formula & space group & system & method & remark & result \\
\hline
monoclinic Br1 H1 K2 S1 & P21/m, no. 11 & neutral Ne interstitial, supercell size: 40 atoms, reference: pure elements & r2SCAN+SOC & doubtful: it includes the strain energy of another functional's geometry & defect formation energy 0.35 eV \\
YCu4Zn2 & I4/mmm & - & r2SCAN & - & mean atomic volume 14.4 Å^3/atom \\